DFT results

- Ba$_3$Sc$_2$TiO$_8$ (space group C2/m, monoclinic), non-spin-polarized: r2SCAN ΔH$_f$ -3.39 eV/atom
- Ni$_2$SbTe (space group P$\bar{6}$m2, hexagonal): LDA ΔH$_f$ -0.28 eV/atom
- alpha-AlF3 (space group R-3c): r2SCAN+rVV10 ΔH$_f$ -3.91 eV/atom; vs expt.: formation enthalpy = -1504 kJ/mol (298 K)
- Ca$_3$PtAs$_2$ (space group Pnma, orthorhombic): r2SCAN+rVV10 ΔH$_f$ -1.24 eV/atom
- Y3Mg (space group P63/mmc): r2SCAN ΔH$_f$ 0.00 eV/atom
- chalcopyrite cadmium tin arsenide: r2SCAN ΔH$_f$ -0.20 eV/atom; vs expt.: formation enthalpy = -60.7 kJ/mol
- Ba$_2$MgSn$_6$ (space group P$\bar{3}$m1, trigonal): r2SCAN ΔH$_f$ -0.47 eV/atom
- LuSiB (space group P$\bar{6}$m2, hexagonal): PBEsol ΔH$_f$ -0.70 eV/atom